Calculated properties

At the LAK on r2SCAN geometries level, an O atom (bonded to 2 In and 2 Ga at 1.89 to 2.42 Å) in amorphous InGaO_x (In/Ga = 2/1) (pristine structure from quench run 8) (remark: such values missed their lab check; a learned potential made the glass) shows a quadrupole coupling C_Q of ¹⁷O of 2.33 MHz.
According to DFT-r2SCAN, an O atom (bonded to 3 Ga; 3.07 Å from the defect) at an O vacancy (charge 0; the missing O was bonded to 3 Ga; nearest metals Ga at 1.5 Å, Ga at 1.6 Å, Ga at 2.1 Å, Ga at 3.2 Å and Ga at 3.4 Å) in Ga2O3 in the amorphous phase (remark: such values missed their lab check; a learned potential made the glass) has a quadrupole coupling C_Q of ¹⁷O of 5.23 MHz and a field-gradient asymmetry η of 0.10.